Calculated properties

amorphous oxide of In and Zn in the atomic ratio 1:2, H atom (neighbours Zn at 1.77 Å (which has 4 O), Zn at 1.81 Å (5 O), Zn at 1.94 Å (4 O); nearest O at 2.25 and 2.30 Å) with the most spin in its sphere at interstitial H (charge 0; as H on metal; nearest metals Zn at 1.8 Å, Zn at 1.8 Å, Zn at 1.9 Å, Zn at 2.8 Å and In at 3.2 Å) | r2SCAN (remark: a learned potential made the glass; this form is never the stable one in HSE06) | ¹H isotropic hyperfine coupling constant: 735 MHz | smallest-magnitude principal value of the ¹H hyperfine tensor: 733 MHz | ¹H hyperfine interaction along the principal axis of second-strongest coupling: 735 MHz | largest-magnitude principal value of the ¹H hyperfine tensor: 736 MHz
gas-phase dissociative ionization e⁻ + As(iPr)Cl2 → AsCl2⁺ + iPr + 2 e⁻ | r2SCAN-D4//ωB97X-D3(BJ) (remark: not checked against measurements) | thermodynamic threshold energy at 0 K: 10.90 eV
O-vacancy defect near the interface of an amorphous HfO₂ film on amorphous Al₂O₃, 1.7 Å into the amorphous HfO2 from interface 2, at a site bonded to 1 Al + 2 Hf | TASK (remark: one site in one model; includes a wider rearrangement of the stack; the carrier is trapped on other atoms nearby; not converged with the cell's size; a lower structure may be missing; the same calculation in HSE06 missed its lab check) | effective electron correlation energy, U_eff, of the defect in charge state +1: 1.06 eV
clean W(100) surface, one impact of a neutral 15 eV He atom, incident along the normal, on a line that passes 1.63 Å from W at the top and 1.06 Å from W 1.5 Å below the top, slab at 0 K, depths below the host's highest atom, negative above it | r2SCAN molecular dynamics (remark: one trajectory, not a mean) | potential energy gain after 0.5 fs: 0.04 eV | potential energy gain after 2.9 fs: 0.16 eV | potential energy gain after 5.3 fs: 0.46 eV | potential energy gain after 7.8 fs: 1.17 eV | potential energy gain after 10.4 fs: 2.70 eV | potential energy gain after 13.2 fs: 4.64 eV
OH-terminated a-WO₃ (4.1 OH/nm²) as a model for tungsten native oxide, reaction O-H* + HfCp2Cl2 → O-Hf(C5H5)Cl2* + CpH (HfCp2Cl2 = dichlorobis(cyclopentadienyl)hafnium), 1.46 nm² cell | r2SCAN+rVV10 (remark: one patch of a glass that a learned potential made) | bond distance of the new Hf-O bond in the final state: 1.99 Å
gallium(III) nitride (GaN), (Si(Ga)–Fe(Ga)) defect complex, charge +1, C1 symmetry, local vibrational mode: the highest of 7, mainly a stretch of N-Si | HSE06 at r2SCAN's lattice (remark: may lie within the host's longitudinal optical band) | mode frequency (harmonic): 788 cm^-1
gas-phase dissociation Y(OMe) → Y + OCH3 | r2SCAN-D4//ωB97X-D3(BJ) (remark: not checked against measurements; an atom's spin-orbit lowering may be too small) | bond dissociation energy at 0 K: 4.75 eV
Cl atom loss from gaseous ScCl₃(AsH₃) to form ScCl₂(AsH₃) | PBE0-D3(BJ)//ωB97X-D3(BJ) (remark: not checked against measurements) | bond dissociation energy at 0 K: 5.20 eV
wurtzite AlN (P63mc), O on N's site next to Y on Al's site, in its lowest form at each charge | DD-r2SCAN (remark: not checked against measurements) | lowest principal value of the defect elastic dipole, q = +1, Fermi energy at the valence-band maximum (expansion positive): 11.5 eV | second-largest principal value of the elastic dipole tensor Pij at q = +1 with the Fermi level at the valence band edge (positive sign for expansion): 14.3 eV | largest elastic dipole eigenvalue at charge +1, Fermi energy at the valence-band maximum (positive if the lattice expands): 18.2 eV
clean Co(0001) surface, reaction Ru(EtCp)2 → C14H17Ru* + H* (by C-H scission; Ru(EtCp)2 = bis(ethylcyclopentadienyl)ruthenium) at a full inhibitor layer of 3-hexyne (bound by hexyne → C6H9* + ½ H2; 3.4 per nm²), less one molecule per cell,, 1.47 nm² cell, gas at 10 Pa | transition-state theory on r2SCAN+rVV10 (remark: not checked against measurements; with estimated vibrations) | Arrhenius activation energy of the reaction from the adsorbed state at 250 °C: 0.88 eV | log10 of the attempt frequency for reaction from the adsorbed state in s⁻¹ at 250 °C: 13.1 | log10 of the rate constant from the adsorbed state in s⁻¹ at 250 °C: 4.6 | log10 of the rate constant of the reverse reaction in s⁻¹ at 250 °C: 5.5 | log10 of the reactive sticking coefficient at 250 °C: -6.8
C₂H₂ bound to the Si-terminated (210) face of TiSi (unit cell with b < c < a) | r2SCAN+rVV10//rev-vdW-DF2 (remark: the same calculation in rev-vdW-DF2 missed its lab check on binding energies) | ΔG_ads (harmonic approximation, 200 °C, 10 Pa): -1.45 eV | ΔG_ads (harmonic approximation, 300 °C, 10 Pa): -1.19 eV | ΔG_ads (harmonic approximation, 400 °C, 10 Pa): -0.93 eV
Si(111) with one chemisorbed hydrogen atom on every atop site, recoil ejection of SiH from the surface, kick 25° from the outward normal at a random open azimuth to the group SiH as a whole, which has 3 Si-Si bonds to the surface and whose Si lies 1.50 Å below the highest atom, 1.15 nm² cell at 0 K | r2SCAN | mean length of its Si-Si bonds to the surface (before the kick): 2.35 Å | Si-H bond length within the group (before the kick): 1.50 Å | net charge of the group from Bader analysis before the impulse: 0.05 e
HZO (HfZrO₄) (Pc), Y(Hf), net spin 2 μB at charge +1 and 1 μB at charge 0, in a metastable form at charge 0 | HSE06 (remark: the same atoms are lower as another defect; such energies were too low in their lab check) | classical (Franck-Condon) emission energy for radiative electron capture at charge +1: 3.74 eV
CsCl-type RhGa, r2SCAN structure | LAK + Boltzmann transport with a constant mean free path (remark: the same calculation in r2SCAN missed its lab check; the mean Hall coefficient's sign depends on the scattering that is assumed) | low-field ordinary Hall constant at 295 K (positive if hole-like): -2.25 ×10⁻¹⁰ m³/C
amorphous InGaZnO_x (In/Ga/Zn molar ratio 2/1/2), Zn atom (bonded to 4 O; to 5 O without the defect; 2.95 Å from the defect) at interstitial H (charge -1; as H on metal; nearest metals Zn at 1.8 Å, In at 1.8 Å, Zn at 3.0 Å, Ga at 3.0 Å and In at 3.0 Å) | HSE06 on r2SCAN geometries (remark: such values missed their lab check; a learned potential made the glass; usually not the lowest form at this charge; includes a lasting rearrangement of the glass) | ⁶⁷Zn NQCC (C_Q): 20.1 MHz
the reaction CH3C(C)C(C)CH3* → CH3C(C)CCH3* + C* on Ru(0001) | optB88-vdW//rev-vdW-DF2 (remark: not checked against measurements) | reaction energy with each species adsorbed separately: 0.40 eV